{"compound": "Ca2K2NpO6", "space_group": "C2/m, No. 12", "system": "neptunium-237 Mössbauer spectra", "method": "r2SCAN", "Np isomer shift relative to NpAl2 [mm/s]": -61}
{"compound": "C4IrY3", "space_group": "C2/m, No. 12", "method": "r2SCAN", "R(450 nm) [%]": 40, "R(550 nm) [%]": 43, "R(633 nm) [%]": 49, "R(650 nm) [%]": 50}
{"compound": "Cu2ScZr2", "space_group": "P4/mbm, No. 127", "method": "r2SCAN", "calculated band gap [eV]": 0.0}
{"compound": "RuZr5", "space_group": "P4/mmm, No. 123", "method": "r2SCAN", "small-sphere absorption in water over the 400–700 nm range [μm²/μm³]": 13, "small-sphere absorption in water over the 700–1350 nm range [μm²/μm³]": 5.4}
{"compound": "CoS2", "space_group": "Pa-3, No. 205", "method": "r2SCAN", "interband imaginary permittivity ε″ at 3 eV": 14, "interband imaginary permittivity ε″ at 5 eV": 7.0}
{"compound": "Fe3Ta4", "space_group": "P6/mmm, No. 191", "method": "r2SCAN", "interband imaginary permittivity ε″ at 3 eV": 18, "interband imaginary permittivity ε″ at 5 eV": 9.2}
{"compound": "H8MnNa3", "space_group": "I-42m, No. 121", "method": "r2SCAN", "distance to the convex hull [meV atom⁻¹]": 4, "cohesion energy [eV/atom]": 2.27, "density ρ [g/cm^3]": 2.08}
{"compound": "Sr3Al2Sn3", "space_group": "Cmcm", "method": "r2SCAN", "DOS at EF with SOC [per eV per atom]": 0.19}
{"compound": "CuPdY", "space_group": "P-6m2, No. 187", "method": "r2SCAN", "ωp [eV]": 5.02, "rms band velocity at the Fermi level [×10⁵ m/s]": 5.83, "bulk resistivity × electron mean free path [×10⁻¹⁶ Ω m²]": 12.1, "ħω_p,min [eV]": 4.09, "ħω_p (max) [eV]": 5.43, "resistivity × MFP along the best axis [×10⁻¹⁶ Ω m²]": 10.6}
{"compound": "RbTlHfSe3", "space_group": "P21/m", "method": "r2SCAN+rVV10", "atomic volume [Å³ per atom]": 29}
{"compound": "Mg14NiFeO16", "space_group": "Pmmm", "method": "r2SCAN+U", "3d orbital population per Ni atom (occupied states)": 8.2, "occupied Ni 3d band centre relative to the VBM [eV]": -3.77, "3d orbital population per Fe atom (occupied states)": 6.2, "occupied Fe 3d band centre relative to the VBM [eV]": -3.37, "2p orbital population per O atom (occupied states)": 5.5, "occupied O 2p band centre relative to the VBM [eV]": -3.85}
{"compound": "AsBa8Bi3Br4", "space_group": "R-3m, No. 166", "method": "r2SCAN+rVV10", "first-neighbor distance r(Ba–As) [Å]": 3.31, "first-neighbor distance r(Ba–Bi) [Å]": 3.42, "first-neighbor distance r(Ba–Br) [Å]": 3.50}
{"compound": "Au5Pd2Zn5", "space_group": "C2/m, No. 12", "method": "r2SCAN", "interband imaginary permittivity ε″ at 3 eV": 7.6, "interband imaginary permittivity ε″ at 5 eV": 5.0}
{"compound": "pyromorphite (ClO12P3Pb5)", "method": "r2SCAN", "electron band mass [m_e]": 0.69}
{"compound": "Cl6RuZn", "space_group": "C2/m, No. 12", "method": "r2SCAN+rVV10", "distance to the convex hull [meV atom⁻¹]": 36, "cohesion energy [eV/atom]": 3.02, "density ρ [g/cm^3]": 3.48}
{"compound": "Sc4Co2Pd", "space_group": "R-3m", "method": "r2SCAN", "ρλ product along the least favorable axis [×10⁻¹⁶ Ω m²]": 21.6}
{"compound": "La2Ru3Si", "space_group": "R-3m, No. 166", "method": "r2SCAN", "main component Vzz of the EFG tensor at La [×10²¹ V/m²]": 11.7, "(Vxx − Vyy)/Vzz at the La site": 0.00, "magnitude of CQ(La) [MHz]": 58.4, "frequency of the uppermost La NQR line [MHz]": 12.5, "main component Vzz of the EFG tensor at Ru [×10²¹ V/m²]": -10.4, "(Vxx − Vyy)/Vzz at the Ru site": 0.77}
{"compound": "C7H5N5O3", "space_group": "Pnma, No. 62", "method": "r2SCAN+rVV10 shifted to the HSE06 gap", "index of refraction for a-polarized light (589 nm)": 2.23, "refractive index n along [010] at λ = 589 nm": 1.50, "refractive index for 589 nm light polarised parallel to the c-axis": 3.05}
{"compound": "FeRhGa2", "space_group": "P4/mmm", "method": "r2SCAN", "mean Bader effective charge QB of Fe [e]": 0.02, "mean Bader effective charge QB of Rh [e]": -0.70, "mean Bader effective charge QB of Ga [e]": 0.34}
{"compound": "BiLi3S3", "space_group": "R-3, No. 148", "method": "r2SCAN", "electron band mass [m_e]": 0.88}
{"compound": "AuScZnZr", "space_group": "Pmm2, No. 25", "method": "r2SCAN", "magnitude of CQ(Zr) [MHz]": 4.44, "frequency of the uppermost Zr NQR line [MHz]": 1.24}
{"compound": "C12H17NO6", "space_group": "P2_1, No. 4", "method": "r2SCAN+rVV10", "2p orbital population per C atom (occupied states)": 2.7, "occupied C 2p band centre relative to the VBM [eV]": -4.46, "1s orbital population per H atom (occupied states)": 0.6, "occupied H 1s band centre relative to the VBM [eV]": -5.45, "2p orbital population per O atom (occupied states)": 4.7, "occupied O 2p band centre relative to the VBM [eV]": -3.35}
{"compound": "Ca3Cl2GeO4", "space_group": "Pnma, No. 62", "method": "r2SCAN", "energy separation ΔE to the next valence band [eV]": 0.00}
{"compound": "Cs2LiCaI5", "space_group": "Cmc21", "method": "r2SCAN+rVV10", "first-neighbor distance r(Li–I) [Å]": 2.67, "first-neighbor distance r(Ca–I) [Å]": 3.06, "first-neighbor distance r(Cs–I) [Å]": 3.70}